First-principles data

Calculations on a neutral Li interstitial defect in RbScCr2O8 (C2/m) (36-atom cell, μi = μi(pure element)) with GGA-PBEsol yield a formation energy E_f of -1.8 eV.

With OFR2, we obtain for a neutral Ar interstitial defect in AgSn2TeSe3 (R-3m) (28 atoms per supercell) (remark: doubtful: a reported test of magnetic order or of stability may not show what is said of it) a D(E) averaged from about 0.4 eV below to about 0.4 eV above EF of 0.297 states/eV per atom.

With GGA-PBEsol, we obtain for KSnH (Ama2) a harmonic average of the effective mass of holes over crystal directions of 0.421 m0, a shear modulus (VRH average) of 9.25 GPa, a Young's modulus E in the Hill approximation of 23.25 GPa, a Poisson's ratio from the Hill-averaged bulk and shear moduli of 0.257 and a polycrystalline P-wave velocity of 2.927 km s⁻¹.

Calculations on a substitutional Pb impurity at the In site in ordered HfIrCoIn0.5Ga0.5 (P-4m2) (1/4 substitution) with GGA-PBEsol yield a D(E) averaged from about 0.4 eV below to about 0.4 eV above EF of 0.476 states/eV per atom, a spin polarization near the Fermi level of 21.03 %, a cell spin magnetic moment of 9.002 μB and a largest on-site spin moment of 1.031 μB.

With WC, we obtain for ordered Cd0.8Zn0.2S0.2Te0.8 (R3m) a calculated Eg (direct) of 0.228 eV.

Calculations on Pb2PdCl6(001) (P21/c) (thickness t = 12.1 Å) with r²SCAN yield a surface energy of 0.2 J m-2.

Calculations on Ti2C(100) (Pnma) (thickness t = 14.9 Å) with r2SCAN+D3(BJ)-ATM yield a surface energy of 3.1 J m-2.

Calculations on a substitutional Mg impurity at the Na site in Na2RuF6 (P-31m) (1/6 substitution) with PET-OMat-S (machine-learned potential) yield a substitutional energy of -1.6 eV.

Calculations on LiRuBi2O6 (P21/c) with r²SCAN (remark: not the ground state) yield a lattice parameter a of 5.414 Å, a lattice parameter b of 5.864 Å and a c-axis lattice parameter of 9.380 Å.

Calculations on neutral interstitial Cd in Mg2CdZn3S6 (Cm) (24-atom cell, μi = μi(pure element)) with HSE yield a formation energy E_f of 3.5 eV.

Calculations on a substitutional Hf impurity at the Zr site in ZrMoAl6 (P4/mmm) (1/4 substitution) with HSE yield a D(E) averaged from about 0.4 eV below to about 0.4 eV above EF of 0.198 states/eV per atom.

Calculations on Cl substituting for S in WMoSSe3 (Pmm2) (1 in 8) with r2SCAN+D3(BJ) yield a calculated maximum bandgap in the neighbourhood of the Fermi energy of 0.500 eV and a calculated highest occupied to lowest unoccupied eigenvalue gap of 0.214 eV.